Calculated properties

According to DSH, Cs3VO2S2 in #44 has a calculated smallest valence-to-conduction band gap at the same k-point of 5.092 eV.
According to HSE06, Ag2SnPbTe4 in Fmm2 (on the lattice of Ag2SnGeTe4) (remark: doubtful) has a calculated smallest valence-to-conduction band gap at the same k-point of 1.138 eV.
At the r2SCAN+D3(BJ) level, C20H12N4S4 in #15 shows a calculated smallest valence-to-conduction band gap at the same k-point of 1.345 eV.
At the LC-ωPBE level, magnesium metasilicate post-perovskite in #63 (pressurized to 3 GPa) shows a calculated smallest valence-to-conduction band gap at the same k-point of 13.37 eV and a median ħω of optical transitions of 22.23 eV. Measurements on MgSiO3 (enstatite, Pbca) at ambient pressure find a band gap of 8.8 eV (300 K, normal-incidence specular reflectance).
According to PBE0-1/3, InGa3As2P2 in #25 has a calculated smallest valence-to-conduction band gap at the same k-point of 2.585 eV.
At the HSEsol level, CH8N4O4Se in #2 (lattice parameters set to CH8N4O4S values) shows a calculated smallest valence-to-conduction band gap at the same k-point of 6.019 eV.
According to GW (G0W0@PBE), AgS2TaO7 in #63 has a calculated smallest valence-to-conduction band gap at the same k-point of 4.378 eV and a median ħω of optical transitions of 10.33 eV.
According to GW (G0W0@HSE06), CuHg2AlTe4 in #31 (ε_[100] = -1%, uniaxial) has a calculated smallest valence-to-conduction band gap at the same k-point of 0.896 eV and a median ħω of optical transitions of 4.132 eV.